Simulation summary

Q: What does PBEsol+DMFT give for NaLi2CrF6 [No. 148]?
A: The largest lasting moment of a d shell in the paramagnet is 2.936 μB and the largest instantaneous moment of a d shell is 3.018 μB.

Task: estimate the MACE-MPA-0+D3(BJ) (machine-learned potential) result for CsRbLi2GeO4 [No. 2] (remark: without LO-TO splitting).
Answer: top optical phonon 713 cm⁻¹

Task: estimate the PET-OMat-S (machine-learned potential) result for MgLaCu2Sb2 [No. 164].
Answer: volume 21.6 Å³ per atom

Q: What does r2SCAN give for AgAl [No. 221] (in the unit cell of AgIn)?
A: The mean distance to the nearest neighbour is 2.997 Å and the mean distance from the Al site to its 8 nearest neighbours is 2.997 Å.